Calculated properties

Q: What does HSE06 give for interstitial Au in wurtzite GaN (space group P63mc) (charge 0, spin 1/2, about C1 symmetry, nucleus: Ga with 4 N at 1.93 to 1.95 Å, 4.92 Å from the atom with the most spin) (remark: the isotropic part lacks core polarization)?
A: The isotropic hf interaction constant a of ⁶⁹Ga is 88.6 MHz and the axial hyperfine coupling constant b of ⁶⁹Ga (with A∥ = a + 2b) is 4.13 MHz.